{"compound": "a-InGaZnO (In:Ga:Zn = 3:2:1)", "system": "interstitial H (charge +1)", "method": "r²SCAN", "remark": "not checked against measurements; a learned potential made the glass; without the cell's charged background, about 0.2 eV higher per unit of positive charge; with the core hole its sign may differ; some sites include a lasting rearrangement of the glass", "initial-state O 1s core-electron binding energy shift (ΔCEBE) from the same atoms in the defect-free host, averaged over non-hydroxyl O within 4 Å of the defect, mean of 32 sites sampled [eV]": 0.11, "initial-state O 1s binding energy shift (averaged over non-hydroxyl O within 4 Å of the defect, relative to the same atoms in the defect-free structure, minimum of 32 sites) [eV]": -0.10, "initial-state O 1s core-electron binding energy shift (ΔCEBE) from the same atoms in the defect-free host, averaged over non-hydroxyl O within 4 Å of the defect, maximum of 32 sites sampled [eV]": 0.19}
{"compound": "COOH(ads) → CO2(ads) + H(ads) on Al-terminated NiAl(100)", "method": "RPBE//rev-vdW-DF2", "remark": "not checked against measurements", "reaction energy at infinite separation of the adsorbed species [eV]": -0.80}
{"compound": "4H-SiC", "space_group": "P63mc", "system": "Pd substitutional on Si, 4H host, spin-1 center with charge 0 at the hexagonal silicon site, roughly Cs symmetric", "method": "HSE", "remark": "the ground state is unsure", "total carbon spin population [electrons]": 1.20, "total palladium spin population [electrons]": 0.59, "total silicon spin population [electrons]": 0.21}
{"compound": "hexagonal La2O3", "system": "F substitutional on O complexed with a Zr substitutional on La, net charge +2, on the oxygen lattice site with 6 O–La bonds of 2.73 Å", "method": "r²SCAN", "remark": "such values missed their lab check", "initial-state O 1s BE shift vs. pristine bulk (one atom, 2.0 Å from defect center) [eV]": 0.63, "initial-state O 1s BE shift vs. pristine bulk (one atom, 2.1 Å from defect center) [eV]": 0.58, "initial-state O 1s BE shift vs. pristine bulk (one atom, 2.5 Å from defect center) [eV]": 0.45, "initial-state O 1s core-level binding-energy shift relative to the perfect crystal (single atom 3.3 Å from the defect center, lower value of the 2 inequivalent sites at that distance) [eV]": 0.17, "initial-state O 1s core-level shift (CLS, binding-energy scale) from pristine bulk for one atom in the shell 3.3 Å from the defect center, higher in value of the shell's 2 site classes [eV]": 0.58, "initial-state O 1s BE shift vs. pristine bulk (one atom, 3.5 Å from defect center) [eV]": 0.57}
{"compound": "bare Pt(111)", "system": "band of the Mo-O stretch of O bonded to Mo (one mode per cell) at the reacting site after the step MoO2Cl2 → MoOCl2* + O*, 1.1 nm² cell", "method": "rev-vdW-DF2", "remark": "the product may have lower forms", "d_avg of the bonds involved in the stretching mode [Å]": 1.679}
{"compound": "gas-phase dissociative ionization e⁻ + Hf(CF3)(NMe2)3 → Hf(NMe2)3 + CF3⁺ + 2 e⁻", "method": "B2GP-PLYP-D3(BJ)//ωB97X-D3(BJ)", "remark": "not checked against measurements", "thermochemical threshold at 0 K [eV]": 12.85}
{"compound": "InGaZnO4 (R3m) with Nb on 4% of the Ga sites (4.9×10²⁰ cm⁻³)", "system": "crystal with Ga and Zn in separate layers, periodic array of neutral dopants, at the undoped r2SCAN lattice, site symmetry m, no spin-orbit coupling", "method": "LAK on r²SCAN geometries", "remark": "not checked against measurements", "average energy of the lowest Nb d-like level in the conduction band referenced to the VBM [eV]": 3.23, "E_min(Nb d, CB) − E_VBM [eV]": 3.17, "top of the lowest niobium d level in the conduction band relative to the valence band maximum [eV]": 3.28, "filling of the lowest Nb d level in the conduction band [%]": 2, "Nb character of the lowest Nb d-derived conduction-band level [%]": 67}
{"compound": "cubic ordered In0.25Al0.75P", "space_group": "P-43m", "system": "Sr substitutional on Al, ordered alloy", "method": "HSE", "remark": "not checked against measurements", "minimum stable charge q_min [e]": -1}
{"compound": "a-GeS2", "system": "reaction S-S + H2 → S-H + H-S of one molecule with one S-S bond, at one 2.05 Å bond picked for a low transition state and as typical, with the attacked S bonded to 1 S and 1 Ge, and the leaving S to 1 S and 1 Ge at an angle of 100° to the bond", "method": "r²SCAN on r²SCAN+rVV10 geometries", "remark": "barely checked against measurements; a learned potential made the glass; other bonds change too; probably about 0.2 eV too low, to judge by coupled cluster on molecules; includes a lasting rearrangement of the glass", "energy of the activated complex relative to the free gas and the bare glass [eV]": 2.21}
{"compound": "GaN", "system": "In substitutional on Ga complexed with a Ga self-interstitial, charge state +3", "method": "r²SCAN", "Ga Bader charge averaged over 3 atoms located 3.9 Å from the center of the defect [e]": 1.57, "Bader atomic charge at a single N site (distance to defect centre: 4.3 Å) [e]": -1.61}
{"compound": "Bi(O2CCF3)3 in the solid state", "system": "molecules joined by long bonds, space group P21/c, 4 formula units per primitive cell", "method": "rev-vdW-DF2", "mass density [g/cc]": 3.146, "cell edge length parallel to the unique axis [Å]": 8.604, "lowest optical phonon frequency at Γ [cm-1]": 14}
{"compound": "aqueous SiF3-N(CH3)SiH3 + HF reaction (Si–N cleavage, SiCN cluster model)", "system": "3 additional explicit H₂O, etchant at 1 mol L⁻¹, associative reaction path", "method": "PBE0-D3(BJ)/SMD//B3LYP-D4", "remark": "this method missed its lab check; in ωB97M-V/SMD it lies below a neighboring minimum, so is no barrier from that side", "ΔG‡(TS2, H transfer) measured from the separated reactants at 25 °C [kJ/mol]": 8.8}
{"compound": "rutile GeO2", "space_group": "P42/mnm", "system": "N substitutional on O complexed with a N substitutional on O, charge 0, spin 1, about C2h symmetry, nucleus: Ge with 5 O at 1.86 to 1.92 Å and 1 N at 1.91 Å, 1.91 Å from the atom with the most spin, mean of 4 alike", "method": "HSE", "remark": "the isotropic part lacks core polarization", "⁷³Ge principal hyperfine coupling constant of smallest magnitude [MHz]": 9.43, "⁷³Ge A-tensor principal component (second largest in magnitude) [MHz]": 9.47, "⁷³Ge principal hyperfine coupling constant (largest in magnitude) [MHz]": 10.2}
{"compound": "Ge(100)-(2×1), with one H on each dimer atom", "system": "surface Ge atom (bonded to 3 Ge, and to Zr of the adsorbate; 0.3 Å above the adsorbate-free surface's top heavy atom) beside the adsorbed product of the step Ge-H* + ZrCp(NMe2)3 → Ge-Zr(C5H5)(NMe2)2* + HNMe2, coverage 0.78 per nm²", "method": "r²SCAN ΔSCF on r²SCAN+rVV10 geometries", "remark": "its lab check passed, but had no case like this; a 3p hole stands in for the 3d one; the product may have lower forms", "Ge 3d5/2 binding energy (referenced to the vacuum level of the adsorbate-free surface, calibrated to one measured line) [eV]": 33.25, "Ge 3d5/2 chemical shift referenced to the substrate's own Ge 3d5/2 line [eV]": -0.40, "Ge 3d5/2 initial-state shift vs. the substrate line [eV]": -0.41, "relaxation contribution to the Ge 3d5/2 chemical shift with respect to the substrate peak [eV]": 0.01}
{"compound": "hydroxylated monoclinic HfO2(-111), with 2.3 terminal OH and 2.3 bridging OH per nm²", "system": "reaction O-Ta(NtBu)(NEt2)2* + H2O → O-Ta(NtBu)(NEt2)(OH)* + HNEt2 (co-reactant's ligand exchange; following O-H* + Ta(NtBu)(NEt2)3 → O-Ta(NtBu)(NEt2)2* + HNEt2; the grafted Ta is bonded to two O of the surface), 1.31 nm² cell", "method": "rev-vdW-DF2//r²SCAN+rVV10", "remark": "r2SCAN+rVV10 missed its lab check on barriers; a higher saddle may lie on the way; the barrier may be largely the molecule's release from another site", "energy barrier measured from the adsorbed state [eV]": 0.96, "TS energy vs. separated reactants [eV]": -0.13, "ΔE‡_rev (referenced to an intermediate) [eV]": 0.95}
{"compound": "gaseous Hf(iPr)(NMe2)3", "system": "name: tris(dimethylamido)(isopropyl)hafnium", "method": "ωB97M-V//ωB97X-D3(BJ)", "remark": "not checked against measurements; the ion is at best metastable", "adiabatic electron affinity (AEA) [eV]": -0.69, "VDE of the anion [eV]": 0.26}
{"compound": "a-InGaZnO (In:Ga:Zn = 2:1:3)", "system": "Zn atom (bonded to 4 O at 1.97 to 2.02 Å), non-defective cell, melt-quench realization 5", "method": "r²SCAN with semicore states", "remark": "such values missed their lab check; a learned potential made the glass; the sign means little, as η is near 1", "⁶⁷Zn quadrupolar coupling constant C_Q [MHz]": -13.1}
{"compound": "reaction Al(iPr-amd)Cl* → Al(iPr-amd)* + Cl* on Al/Cu-terminated η2-CuAl(001) (axes b < c < a)", "system": "iPr-amd: N,N'-diisopropylacetamidinate", "method": "harmonic transition-state theory on RPBE//rev-vdW-DF2", "base-10 logarithm of the forward reaction rate constant in s⁻¹ at 200 °C": 8.2, "base-10 logarithm of the forward reaction rate constant in s⁻¹ at 300 °C": 9.3, "base-10 logarithm of the forward reaction rate constant in s⁻¹ at 400 °C": 10.1, "log10 of the site-normalized backward rate constant in s⁻¹ at unit coverages, 300 °C": 8.9}
{"compound": "additional rhodium atom in the amorphous Na2Si2O5 matrix", "system": "net charge +3, mean of per-cell minimum-energy sites", "method": "r²SCAN", "remark": "this method missed its lab check; a learned potential made the glass", "d_NN of Rh [Å]": 1.92}
{"compound": "clean C54-TiSi2(001) slab", "system": "C atom (in C2H6N; bonded to 3 H and N; one of 2 alike) of reacted Ta(NMe2)5 (split into C8H24N4Ta (on Si and Ti) and C2H6N (on Ti)), θ = 0.64 nm⁻²", "method": "r²SCAN ΔSCF on r²SCAN+rVV10 geometries", "remark": "not checked against measurements; the thin slab distorts; the surface is metastable, as it has a lower form; other products may be lower", "initial-state part of the C 1s shift (relative to C bonded to 3 H and N in gaseous Ta(NMe2)5, after adding the adsorbate-free surface's work function) [eV]": 0.50}
{"compound": "ordered Hf0.5Zr0.5O2", "space_group": "Pc", "system": "Mn substitutional on Hf, polar orthorhombic phase, Hf and Zr in alternate (001) planes, charge -1, spin 2, about C1 symmetry, nucleus: O with 2 Zr at 1.97 to 2.09 Å and 1 Mn at 2.12 Å, 2.12 Å from the atom with the most spin", "method": "HSE", "p-orbital spin population in the atom's PAW sphere [electrons]": 0.053}
{"compound": "polar o-ZrO2 co-doped with cation-site Y (3.12%) and anion-site Cl (1.56%)", "system": "zero stress, one Zr31YO63Cl SQS supercell, coherent switching, oxygen moving across the cation planes, Pbcm pathway", "method": "GGA-PBEsol", "remark": "not checked against measurements", "switching barrier E_b [meV per formula unit]": 128.1, "energy of the switched state referenced to the as-built state, dopants staying on the same sites [meV per formula unit]": 5.0, "c-axis spontaneous polarization, half the polarization change on switching [μC cm⁻²]": 64.3}
{"compound": "a-InGaZnO (In:Ga:Zn = 1:4:1)", "system": "mean spectrum of 8 random O atoms, sample 7, generated by quenching, no defect introduced, smeared by 1 eV, energy axis anchored to the peak position measured for ZnO", "method": "r²SCAN with half a core hole", "remark": "not checked against measurements; a learned potential made the glass", "X-ray absorption cross-section σ at O K-edge peak 1 of 2 [Mb]": 0.95, "O K-edge XANES peak height (absolute cross section, 2nd of 2 peaks) [Mb]": 0.98}
{"compound": "diamond (C)", "system": "Al at a substitutional site complexed with Mg at a substitutional site, charge 0, spin 1/2, about Cs symmetry, nucleus: Mg with 9 C at 1.82 to 2.09 Å and 1 Al at 2.16 Å, part of the defect, 3.59 Å from the atom with the most spin", "method": "r²SCAN on HSE06 geometries", "e²qQ/h for ²⁵Mg [MHz]": 8.63, "Voronoi spin population of the atom [electrons]": 0.008}
{"compound": "clean θ-TaN(0001) (Ta-terminated)", "system": "ordered monolayer of the amine C10H6F17N (R-NH2 → RNH2*, R = 1H,1H,2H,2H-perfluorodecyl), molecular coverage 2.69 nm⁻², 1 per periodic cell", "method": "r²SCAN+rVV10 on rev-vdW-DF2 geometries", "remark": "not checked against measurements; the uncoated surface has a lower, rebuilt form", "energy change per molecule on reaction of the gas with the uncoated surface (negative if energy is released) [eV]": -2.15}
{"compound": "cubic RuSi", "space_group": "Pm-3m", "system": "pure shear stress on the (110) plane in the [001] direction", "method": "r²SCAN", "strain along the plane normal under 1.4% shear [%]": 0.0, "strain along the plane normal under 3.5% shear [%]": 0.0, "strain along the plane normal under 7% shear [%]": 0.3, "strain along the plane normal under 10.5% shear [%]": 1.0}
{"compound": "TiB2", "space_group": "P6/mmm", "system": "Ta migration by the vacancy mechanism, on Ti's site, paired with a vacancy of Ti", "method": "optB86b-vdW on r²SCAN geometries", "remark": "the same calculation in r2SCAN missed its lab check; may not be converged with the cell's size", "Q at fixed vacancy concentration [eV]": 7.20}
{"compound": "Mg-doped Σ19(331)[1-10] symmetric tilt GB of fcc Al", "system": "optimal segregation site, A = 0.87 nm² per solute atom", "method": "r²SCAN", "solute-to-nearest-Al distance for the Mg solute [Å]": 2.87, "QTAIM charge of the Mg solute [e]": 1.54, "Voronoi cell volume of the Mg solute [Å^3]": 18.9}
{"compound": "additional tin atom in the amorphous TaN matrix", "system": "largest-void insertion with ionic relaxation, mean of the per-site values", "method": "PBEsol on r²SCAN geometries", "remark": "the same calculation in r2SCAN missed its lab check; a learned potential made the glass; the glass settled further at some sites; an estimate, as the glass settled further at some sites; single hops understate the barrier to diffusion", "solution energy at the saddle point of the lowest-barrier hop, relative to bulk Sn [eV]": 4.25}
{"compound": "amorphous In-Ga-O with In:Ga = 1:5", "system": "Ga atom (bonded to 4 O; 3.91 Å from the defect) (the higher in coupling of 2 such) at an O vacancy (charge +2; the missing O was bonded to 3 Ga; nearest metals Ga at 1.9 Å, Ga at 1.9 Å, Ga at 2.0 Å, Ga at 3.5 Å and Ga at 3.6 Å)", "method": "HSE06 on r²SCAN geometries", "remark": "such values missed their lab check; a learned potential made the glass; the sign means little, as η is near 1", "C_Q(⁷¹Ga) [MHz]": -14.3}
{"compound": "SiH3CH3 adsorbate on a tetragonal MoSi2(112) slab with Si termination and a pre-existing Cl adlayer of 8.1 atoms nm⁻²", "system": "cell cross-section 1.24 nm^2", "method": "RPBE//rev-vdW-DF2", "remark": "the same calculation in rev-vdW-DF2 missed its lab check on clean surfaces; the surface itself rearranges; the layer has a lower arrangement that the search missed; may include a further rebuilding of the surface", "binding energy to the surface (negative if bound) [eV]": 0.31, "weakening of adsorption relative to the clean surface (positive if weaker) [eV]": 0.17}
{"compound": "cubic NbC", "space_group": "Fm-3m", "system": "vacancy-mediated migration of Y, substitutional on the Nb site, paired with V_Nb", "method": "RPBE on r²SCAN geometries", "remark": "the same calculation in r2SCAN missed its lab check; the ideal crystal is unstable in this method", "Q at fixed vacancy concentration [eV]": 4.74}